## wurtzite BP, +0.8% (11-20) biaxial strain
GGA-PBEsol results
strain normal to the (11-20) plane: -0.168 %

## hexagonal close-packed Y, -1.5% (11-20) biaxial strain
GGA-PBEsol results
strain normal to the (11-20) plane: 1.010 %